Calculated properties

Sb/Cu(111) (single adatom, B step, triangular microfacet) by RPBE (remark: not checked against measurements) → energy change on adsorbing a free atom at the step's foot (negative if bound) -3.251 eV
one Rh adatom at the A step of Os(0001), the step with a square microfacet by PBEsol (remark: the same calculation in r2SCAN+rVV10 missed its lab check on metal adatoms) → energy change on adsorbing a free atom at the step's foot (negative if bound) -7.359 eV
one Co adatom at the A step of Ir(111), the step with a square microfacet by RPBE (remark: the same calculation in r2SCAN+rVV10 missed its lab check on metal adatoms) → energy change on adsorbing a free atom at the step's foot (negative if bound) -4.504 eV
Hf/Ti(0001) (single adatom, B step, triangular microfacet) by r2SCAN+rVV10 (remark: this method missed its lab check on metal adatoms; the adatom is metastable, as it's lower once it enters or rearranges the surface) → energy change on adsorbing a free atom at the step's foot (negative if bound) -6.383 eV